Computed values

InIr2Sn3Sr2 (Cm); r²SCAN; incompressibility: 68 GPa
Ba3Nb2O5S2 (I4/mmm); r²SCAN; incompressibility: 101 GPa
GaRhTi (P63/mmc); r²SCAN; incompressibility: 177 GPa
Ag3MgSc2 (P4/mmm); r²SCAN; incompressibility: 80 GPa
F4MgV (Cmmm); r²SCAN+U; incompressibility: 106 GPa
Rh9TiW2 (P4/mmm); r²SCAN; incompressibility: 287 GPa
Ba2Ge (Pnma); r²SCAN; incompressibility: 24 GPa
Al7Au4Mg3 (C2/m); r²SCAN; incompressibility: 95 GPa